First-principles data

Task: estimate the PBEsol result for a (100) slab of PtNiGe₂ [Pmn2₁] (film thickness 3.6 Å).
Answer: surface energy γ 1.16 J/m²

Q: What does PBEsol give for a (100) slab of ordered CsIn₀.₅Al₀.₅Br₂Cl [I4/mmm] (film thickness 7.9 Å) (remark: doubtful: the cells may differ in a second way, such as a distortion that only some of them made, so their differences needn't come from the stated change)?
A: The surface energy γ is 0.05 J/m².

Task: estimate the PBEsol result for a (11-20) slab of MnCo [P-6m2] (film thickness 4.9 Å) (remark: doubtful).
Answer: surface energy γ 3.73 J/m²

Task: estimate the PBE result for a (100) slab of LaSi₂TaO₈ [I-4m2] (film thickness 10.3 Å) (remark: doubtful: it includes the strain energy of another functional's geometry).
Answer: surface energy γ 0.34 J/m²

Task: estimate the PET-OMAD-S (machine-learned potential) result for the (100) surface of CdZn4Te5 [I-4m2] (6.6 Å film).
Answer: surface energy γ 0.32 J/m²

Q: What does PET-MAD-S 1.6 (machine-learned potential) give for a (11-20) slab of MoRu [P-6m2] (film thickness 9.6 Å)?
A: The surface energy γ is 2.83 J/m².

Q: What does MACE-MPA-0 (machine-learned potential) give for a (100) slab of VNbO₄ [I-4m2] (film thickness 3.9 Å)?
A: The surface energy γ is 0.60 J/m².

Task: estimate the PBEsol result for a (110) slab of rocksalt SrO [Fm-3m] (film thickness 7.2 Å).
Answer: surface energy γ 1.18 J/m²